Calculated properties

- alpha-Si3N4 (P31c), Y on Si's site, on the 6c site with 4 N neighbours at a mean 1.74 Å: DFT (r2SCAN) distance from the Y atom to its nearest neighbour, N (charge -3) 2.10 Å, displacement of the Y atom from the lattice site (charge -3) 0.27 Å